We ran BEEF-vdW on PbZnSSe [P63mc] (remark: without LO-TO splitting) and found that its highest optical phonon frequency at Γ is 283 1/cm.
When CdHg5SSe5 [P3m1] is calculated with GGA-PBEsol (remark: without LO-TO splitting), the highest optical phonon frequency at Γ is 251 1/cm.
When RhIrAl [Fmmm] is calculated with SevenNet-0 (machine-learned potential) (remark: without LO-TO splitting), the highest optical phonon frequency at Γ is 402 1/cm.
We ran PET-OMat-S (machine-learned potential) on Ru2PtNiSi4 [Amm2] (remark: without LO-TO splitting) and found that its highest optical phonon frequency at Γ is 394 1/cm.
When TiCrPd4 [C2/m] is calculated with MACE-MPA-0 (machine-learned potential) (remark: not the ground state; without LO-TO splitting), the highest optical phonon frequency at Γ is 205 1/cm.
When MgSn2Bi2 [R-3m] is calculated with PET-MAD-S 1.6 (machine-learned potential) (remark: without LO-TO splitting), the highest optical phonon frequency at Γ is 155 1/cm.
When Mg3Hg2STe4 [R3m] is calculated with GGA-PBEsol (remark: without LO-TO splitting), the highest optical phonon frequency at Γ is 283 1/cm.
When Mn6CN2 [P-31m] is calculated with GGA-PBEsol (remark: without LO-TO splitting), the highest optical phonon frequency at Γ is 664 1/cm.
When GePb3 [Pmmn] is calculated with GGA-PBEsol (remark: without LO-TO splitting), the highest optical phonon frequency at Γ is 179 1/cm.
When SrTiH4 [R-3m] is calculated with r²SCAN (remark: without LO-TO splitting), the highest optical phonon frequency at Γ is 1505 1/cm.
We ran EAM (force field) on Ti3Co4 [I4/mmm] (remark: without LO-TO splitting) and found that its highest optical phonon frequency at Γ is 288 1/cm.
When Hg2MgSSe2 [P-3m1] is calculated with r²SCAN (remark: without LO-TO splitting), the highest optical phonon frequency at Γ is 241 1/cm.
We ran SevenNet-l3i5 (machine-learned potential) on CaLaAg [I4mm] (remark: without LO-TO splitting) and found that its highest optical phonon frequency at Γ is 141 1/cm.
We ran PET-OMat-S (machine-learned potential) on Sc4TiMnPt6 [P-3m1] (remark: without LO-TO splitting) and found that its highest optical phonon frequency at Γ is 323 1/cm.
We ran GGA-PBEsol on MgZrPdZn [F-43m] (remark: without LO-TO splitting) and found that its highest optical phonon frequency at Γ is 264 1/cm.
When Ni3FeS4 [I-42m] is calculated with GGA-PBEsol (remark: without LO-TO splitting), the highest optical phonon frequency at Γ is 435 1/cm.
When Ta4Mo3Ir [Pmmm] is calculated with GGA-PBEsol (remark: without LO-TO splitting), the highest optical phonon frequency at Γ is 247 1/cm.
We ran PET-OMAD-S (machine-learned potential) on In6GaAs6Sb [R3m] (remark: without LO-TO splitting) and found that its highest optical phonon frequency at Γ is 224 1/cm.
We ran EAM (force field) on TaW3 [Immm] (remark: without LO-TO splitting) and found that its highest optical phonon frequency at Γ is 219 1/cm.
We ran SevenNet-l3i5 (machine-learned potential) on Sn4CdS4Te [I4/m] (remark: without LO-TO splitting) and found that its highest optical phonon frequency at Γ is 199 1/cm.
We ran PET-MAD-S 1.6 (machine-learned potential) on BeCd2Te2Se [Cm] (remark: without LO-TO splitting) and found that its highest optical phonon frequency at Γ is 478 1/cm.
We ran SG4 on MgZrBi [P4/nmm] (remark: without LO-TO splitting) and found that its highest optical phonon frequency at Γ is 238 1/cm.
We ran MACE-MPA-0 (machine-learned potential) on KMg4As3 [R-3m] (remark: without LO-TO splitting) and found that its highest optical phonon frequency at Γ is 320 1/cm.
We ran MACE-MPA-0 (machine-learned potential) on Fe3As [Pm-3m] (remark: without LO-TO splitting) and found that its highest optical phonon frequency at Γ is 205 1/cm.
We ran PET-OMat-S (machine-learned potential) on ZrW2AlC2 [P63/mmc] (remark: without LO-TO splitting) and found that its highest optical phonon frequency at Γ is 600 1/cm.
We ran PET-OMat-S (machine-learned potential) on Mg2Y3In [P-3m1] (remark: without LO-TO splitting) and found that its highest optical phonon frequency at Γ is 221 1/cm.
We ran PET-OMAD-S (machine-learned potential) on Au4Ge [I4/m] (remark: without LO-TO splitting) and found that its highest optical phonon frequency at Γ is 128 1/cm.
We ran HSE06+D3(BJ) on C6HBr2N3O6 [C2] (under an applied pressure of 1.5 GPa) (remark: without LO-TO splitting) and found that its highest optical phonon frequency at Γ is 3259 1/cm.
When MnNi3S4 [P-43m] is calculated with GGA-PBEsol (remark: without LO-TO splitting), the highest optical phonon frequency at Γ is 437 1/cm.
When Y2IrCo3 [R-3m] is calculated with PET-OMat-S (machine-learned potential) (remark: without LO-TO splitting), the highest optical phonon frequency at Γ is 236 1/cm.
When LaPd4Zn [P-6m2] is calculated with SevenNet-0 (machine-learned potential) (remark: without LO-TO splitting), the highest optical phonon frequency at Γ is 233 1/cm.
We ran PET-OMat-S (machine-learned potential) on Cd5Li4 [I4/mmm] (remark: without LO-TO splitting) and found that its highest optical phonon frequency at Γ is 306 1/cm.